PbCdSn2Se4 [#67]; DFT-LDA (remark: doubtful: it includes the strain energy of another functional's geometry); energy relative to the I4/mmm ordering: 7.977 meV atom⁻¹
Zr3Rh2PdAl3 [#189]; TPSS; calculated bandgap energy: 0.00 eV
Ca4GeTe2S3 [#5], -1.6% uniaxial deformation along [100]; SevenNet-l3i5 (machine-learned potential); atomic volume: 26.9 Å³ per atom
TiO2 [#194]; HSE; calculated bandgap energy: 5.00 eV; vs experimental value: TiO2 (anatase, I41/amd): band gap 3.2 eV (bulk value)
Ti3Co2Cu [#123]; EAM (force field) (remark: without LO-TO splitting); highest optical phonon frequency at Γ: 270 cm^-1
MgSbTe2I [#12]; GGA-PBEsol; ΔE_f: -0.57 eV/atom
TaNbSn2Se6Te2 [P3m1]; r2SCAN+rVV10; density of states N(E) averaged over approximately E_F ± 0.4 eV: 0.356 states/eV per atom
Li2NbVS4 [#187]; TASK; calculated lowest direct bandgap: 0.750 eV